Computed values

crystal & symmetry & system & method & result \\
\hline
orthorhombic tridymite (SiO2) & C2221 & +3% uniaxial strain along [010] & DFT (PBEsol) & energy difference ΔE with respect to the unstrained lattice 2.697 meV/atom; axial stress under uniaxial loading (tensile positive) 1.980 GPa \\
Zn2SeS & P3m1, No. 156 & uniaxial [11-20] strain of +1% & DFT (PBEsol) & energy difference ΔE with respect to the unstrained lattice 0.539 meV/atom; axial stress under uniaxial loading (tensile positive) 0.831 GPa \\
B20 RuGe & P213 & +2% biaxial strain in the (111) plane, other dimensions held & DFT (PBEsol) & energy difference ΔE with respect to the unstrained lattice 15.70 meV/atom; average in-plane normal stress (+ tensile, − compressive) 8.529 GPa \\
InAl4GaN6 & P3m1, No. 156 & +1% biaxial strain parallel to (10-10) & PET-OMAD-S (machine-learned potential) & energy difference ΔE with respect to the unstrained lattice 2.451 meV/atom; average in-plane normal stress (+ tensile, − compressive) 3.457 GPa \\